Computed values

Crystal; Symmetry; System; Method; Remark; Result
zinc-blende Si0.5Ge0.5; #216; interstitial O atom neighboring an interstitial H atom (O_{i}–H_{i}), an ordered alloy, charge -1, Cs symmetry, local vibrational mode: the highest of 8, mainly a stretch of Si-H; PBEsol at r2SCAN's lattice; rough, as the stretch pulls hard on its neighbours; harmonic mode frequency ω (64-site supercell, Brillouin zone sampled at one point) 1342 cm^-1
beta-Si3N4; P63/m; vacancy of Si next to interstitial O, charge +3, C1 symmetry, local vibrational mode: the only one, mostly of atoms other than the defect's O; DFT-r2SCAN; -; "harmonic wavenumber 1196 cm^-1; ν̃_harm (¹⁴N → ¹⁵N at an N 1.39 Å from the defect O) 1174 cm^-1"
amorphous SiO2 with 2.1 OSiMe3 and 2.1 OH per nm²; -; "band of the Si-O stretch of OH bonded to Si (mixed with the bend of OH bonded to Si; motion of the slab's own bonds; one mode per cell), 1.5 nm² cell"; r2SCAN+rVV10; "such values missed their lab check in r2SCAN+rVV10; one small patch, and a learned potential made the glass"; harmonic wavenumber 917 cm^-1
4H-SiC; -; interstitial H atom neighboring a C interstitial (H_{i}–C_{i}), 4H polytype, charge +1, Cs symmetry, local vibrational mode: the highest of 6, mainly a stretch of C-H; DFT-r2SCAN; -; "harmonic wavenumber 2952 cm^-1; wavenumber ν̃ in the harmonic approximation for ²H on the defect's H site 2162 cm^-1; ω_harm (¹²C → ¹³C at the defect's C) 2945 cm^-1"
dimerized Si(100)-(2×1) slab with one Si–OH and one Si–H bond per dimer (all Si–OH on the same side of the row); -; "band of the bend of OH bonded to Si (mixed with the motion of the slab's own bonds; 2 modes per cell) at the reacting site before the step O-H* + Hf(NEtMe)4 → O-Hf(NEtMe)3* + HNEtMe, in-plane cell area of 1.2 nm²"; r2SCAN+rVV10; -; "intensity-weighted mean harmonic frequency 900 cm^-1; harmonic wavenumber after deuteration (H → D) 660 cm^-1"
GaN(0001), with OH on three in four of the top Ga atoms and H2O on the rest; -; "band of the bend of OH bonded to Ga (mixed with the wag of OH2 bonded to Ga; the higher in wavenumber of 2 such; 7 modes per cell), 1.0 nm² cell"; DFT-PBEsol; the slab has an unscreened polarization field; intensity-weighted mean harmonic frequency 990 cm^-1
sapphire (Al2O3); -; interstitial H atom neighboring Ca replacing Al (H_{i}–Ca_{Al}), charge +2, C1 symmetry, local vibrational mode: the highest of 2, mainly a stretch of O-H; DFT-r2SCAN; rough, as the stretch pulls hard on its neighbours; "harmonic wavenumber 3315 cm^-1; wavenumber ν̃ in the harmonic approximation for ²H on the defect's H site 2411 cm^-1; harmonic LVM frequency with one ¹⁶O located 0.99 Å from the defect H replaced by ¹⁸O 3305 cm^-1"
otherwise H-covered Ge(110); -; "band of the bend of GeH bonded to three Ge (mixed with the wag of AsH2 bonded to Ge; 5 modes per cell) at the reacting site after the step AsH3(g) → AsH2* + H* (at two bonded surface atoms (bare Ge and bare Ge)), 1.4 nm² cell"; rev-vdW-DF2; the product may have lower forms; intensity-weighted mean harmonic frequency 545 cm^-1
m-HfO2; -; interstitial N atom neighboring Zr replacing Hf (N_{i}–Zr_{Hf}), charge +2, C1 symmetry, local vibrational mode: the 2nd highest of 2, an asymmetric O-N-O stretch; RPBE at r2SCAN's lattice; its lab check passed, but had no case like this; harmonic wavenumber 890 cm^-1
hydroxyl-covered monoclinic ZrO2(-111) with 4.5 bridged OH groups per nm²; -; "band of the bend of OH bonded to two Zr (the higher in wavenumber of 2 such; 2 modes per cell) at the reacting site after the step O-H* + HfCl4 → O-HfCl3* + HCl, in-plane cell area of 1.3 nm²"; rev-vdW-DF2; "such values missed their lab check in r2SCAN+rVV10; the product may have lower forms"; intensity-weighted mean harmonic frequency 811 cm^-1
gaseous In(O)H; -; name: hydridooxoindium; ωB97X-D3(BJ); -; "harmonic frequency 1 of 4 (lowest to highest) 491 cm^-1; harmonic frequency 2 of 4 (lowest to highest) 496 cm^-1; harmonic frequency 3 of 4 (lowest to highest) 853 cm^-1; harmonic frequency 4 of 4 (lowest to highest) 2003 cm^-1"